Calculations on trigonal ordered In0.875Ga0.125Se0.5S0.5 (P3m1, #156) with GW (G₀W₀@r2SCAN) yield a calculated band gap E_g of 1.57 eV.
Calculations on tetragonal RuAl2 (I4/mmm, #139) ([110] axis strained by +2%, remaining dimensions unchanged) with AM05 yield a strain energy of 5.814 meV per atom and a longitudinal stress in uniaxial tension (+) or compression (−) of 6.708 GPa.
With SevenNet-l3i5+D3(BJ) (machine-learned potential), we obtain for GaScO3 (R3m) a formation energy of -2.51 eV/atom.
With DFT (PBEsol), we obtain for trigonal ordered YAs0.5Sb0.5 (P-3m1, #164) a calculated band gap E_g of 0.00 eV.
Calculations on tetragonal Hf2ZrSiO8 (P-42m, #111) with HSE06 hybrid DFT yield a calculated band gap E_g of 5.65 eV.
Calculations on orthorhombic V2ZnO (Cmcm, #63) with HSE06 hybrid DFT yield an atomic volume of 11.0 Å^3/atom.
Calculations on orthorhombic ordered Mg0.5Cd0.5B2 (Fmmm, #69) with PET-MAD-S 1.6 (machine-learned potential) yield a formation energy of 0.13 eV/atom.
With r2SCAN meta-GGA, we obtain for Al4CO4 (Cmc21) (remark: doubtful) a harmonic mean of the directional hole effective masses of 5.219 m_0.
With DFT (PBEsol), we obtain for Co2Hf3Si4 (C2/m) a formation energy of -0.83 eV/atom.
Calculations on tetragonal Ti2Co3Al (P4/mmm, #123) with HSE12s (remark: doubtful) yield a magnetic moment per atom of 0.45 μB per atom.
Calculations on rhombohedral ordered Hg0.2Zn0.8Te (R3m, #160) (under uniaxial strain of -1% in the [0001] direction) with WC yield a calculated E_g^dir of 0.531 eV.
Calculations on monoclinic ordered Mg0.4Cd0.4Hg0.2Te (Cm, #8) (-1% (001) biaxial strain) with DFT (PBEsol) yield a conduction-band effective mass of 0.09 m_0.